gas-phase reaction Ta(NMe2)5 + H2 → TaH(NMe2)4 + HNMe2 by ωB97M(2)//PBE0-D3(BJ) (remark: not checked against measurements) -> one-step barrier height in enthalpy at 298 K with respect to the free reactants 90.9 kJ/mol
the aqueous reaction H3PO4 + Si(OH)(OSiH3)3 → H2O + Si(OSiH3)3(OP(O)(OH)2), undissociated molecules at 1 mol/L in pure water, no explicit solvent by LC-ωPBE-D3(BJ)/SMD//B3LYP-D4 (remark: checked against only a few measurements) -> Gibbs free energy of reaction at 25 °C 2.5 kJ/mol
third transition state in the aqueous cleavage of the Si-H bond of Si(OSiH3)3-H (a cluster model of silicon's native oxide) by NH2O⁻, 3 further explicit waters, etchant at 1 mol/L, associative path; at this point: Si-H breaks and H transfer by B3LYP-D4/C-PCM -> Si-H bond distance (bond to the leaving group) 1.839 Å, imaginary frequency magnitude 965 cm⁻¹
gaseous SnF(dmamp), name: (1-dimethylamino-2-methyl-2-propoxo)fluorotin by ωB97M-V//ωB97X-D3(BJ) -> weight of Sn-centered 5s orbitals in the vertical-ionization hole orbital 27 %, weight of Sn-centered 5p orbitals in the vertical-ionization hole orbital 25 %, weight of O-centered 2p orbitals in the vertical-ionization hole orbital 21 %, weight of C-centered 2p orbitals in the vertical-ionization hole orbital 9 %, weight of F-centered 2p orbitals in the vertical-ionization hole orbital 6 %, weight of N-centered 2p orbitals in the vertical-ionization hole orbital 6 %
wurtzite Al0.67Sc0.33N(0001) capacitor with short-circuited Pt(111) electrodes, 8 cation planes thick, ordered alloy with zigzag chains of the rarer cation, fcc Pt strained to fit the film, abrupt single-domain model, with 1/3 N removed and 1/3 O added for each outermost cation at its top interface, polarized away from the top interface by LDA on r2SCAN+rVV10 geometries (remark: the same calculation in HSE06 missed its lab check) -> n-type Schottky barrier with polarisation pointing away from the interface 1.67 eV, electron SBH at the interface on the head side of the polarization vector 1.82 eV, hole barrier Φ_h at the interface with negative bound polarization charge 1.15 eV, hole Schottky barrier height with polarization pointing toward the interface 1.00 eV
a single Rh adatom on two layers of pseudomorphic Rh on Ru(0001) by PBEsol (remark: functionals disagree on its spin; the added element's arrangement is assumed) -> d_TS(ad–Rh), shortest, lowest-barrier hop 2.37 Å, z_TS − z_top(clean) for the lowest-barrier hop 1.82 Å, Bader charge at the transition state of the lowest-barrier hop 0.03 e, abs(μ_spin) on the adatom (Hirshfeld, easiest-hop saddle) 0.00 μ_B
Ge(001) surface with a 2×1 surface unit cell and H termination, reaction SiH2(g) + H* → SiH3* (insertion in a surface bond) at a surface Ge atom, 2.56 nm² surface cell by rev-vdW-DF2//r2SCAN+rVV10 (remark: not checked against measurements; a structure isn't fully relaxed) -> reaction energy with the separated reactants as the zero of energy, to the product -2.87 eV
amorphous TiO2 with 4.1 OH sites per square nanometer on which Ru(dmbd)(CO)3 has released CO to leave adsorbed Ru(dmbd)(CO)2, reaction Ru(dmbd)(CO)2* + H2 → Ru(dmbd)(CO)(H2)* + CO, 1.46 nm² supercell by HSE06-D3(BJ)//r2SCAN+rVV10 (remark: not checked against measurements; one patch of a glass that a learned potential made; the ligand could probably leave far faster unaided) -> E_a from the adsorbed state 1.83 eV, apparent activation energy relative to the separated reactants 1.54 eV
freestanding HfO2 membrane with (100) faces and 7 cation layers, derived from the polar oIII polymorph (Pca2_1), c as the polar axis, unpassivated by r2SCAN+rVV10 (remark: not checked against measurements) -> effective coordination number (ECN) in cation layer 1 from the surface, top and bottom averaged 4.9, effective coordination number (ECN) in cation layer 2 from the surface, top and bottom averaged 6.2, effective coordination number (ECN) in cation layer 3 from the surface, top and bottom averaged 6.6, effective coordination number (ECN) in cation layer 4 from the surface, top and bottom averaged 6.7
tetragonal (P42/nmc) HfO2 with Ce on 25% of the cation sites, stress-free, one quasi-random Hf24Ce8O64 cell by HSE06 (remark: not checked against measurements; the tetragonal cell is distorted, and is tetragonal only on average) -> calculated energy band gap (counting any defect levels) 3.9 eV
the reaction AlH(Me-amd)* → Al(Me-amd)* + H* on Al/Rh-terminated RhAl(110), Me-amd: N,N'-dimethylacetamidinate by rev-vdW-DF2 -> breaking Al-H bond distance at the TS 2.61 Å, magnitude of the TS imaginary frequency with the slab atoms held fixed 320 cm⁻¹, Bader charge on the adsorbate in the transition state (net) 0.94 e, ZPE correction to the forward barrier -0.04 eV
amorphous indium gallium zinc oxide with an atomic ratio of In:Ga:Zn = 1:3:2, O atom (bonded to 2 Ga and 1 Zn; to 3 Ga without the defect; 1.81 Å from the defect) at an O vacancy holding two H (charge +2; as one H on metal and a hydroxyl; the missing O was bonded to 2 Ga and 1 Zn; nearest metals Ga at 1.7 Å, Zn at 1.9 Å, Ga at 2.5 Å, Ga at 3.1 Å and In at 3.5 Å) by r²SCAN (remark: such values missed their lab check; a learned potential made the glass) -> ¹⁷O quadrupolar coupling constant C_Q 5.14 MHz, η_Q 0.28
amorphous indium zinc oxide with an atomic In:Zn ratio of 1:1, O atom (bonded to 1 In and 3 Zn; 3.03 Å from the defect) at an O vacancy (charge 0; the missing O was bonded to 1 In and 3 Zn; nearest metals In at 1.5 Å, Zn at 1.7 Å, Zn at 2.4 Å, Zn at 2.4 Å and In at 3.4 Å) by HSE06 on r2SCAN geometries (remark: such values missed their lab check; a learned potential made the glass) -> ¹⁷O quadrupolar coupling constant C_Q -2.44 MHz
silicon, C_Si-Ni_i complex, charge 0, atom: Ni with 7 Si at 2.26 to 2.92 Å, part of the defect by r2SCAN ΔSCF (remark: such values missed their lab check, which had only other elements; one k-point can split like atoms by about 0.3 eV) -> Ni 2p binding energy minus that of interstitial nickel in charge state 0 0.14 eV, initial-state contribution to the Ni 2p core-level shift relative to interstitial Ni in charge state 0 0.20 eV, final-state contribution to the Ni 2p core-level shift relative to interstitial Ni in charge state 0 -0.06 eV
gaseous AlH2(iBu), name: dihydrido(isobutyl)aluminium by ωB97M-V without VV10//ωB97X-D3(BJ) (remark: not checked against measurements) -> static electronic polarizability (α_xx + α_yy + α_zz)/3 11.9 Å3
Ti on B's site in free-standing monolayer h-BN by r2SCAN+rVV10 (remark: the electrons may not be bound; such values missed their lab check) -> acceptor ionization energy (0/−) 4.58 eV, absolute (0/-1) transition level (vacuum level = 0) -1.46 eV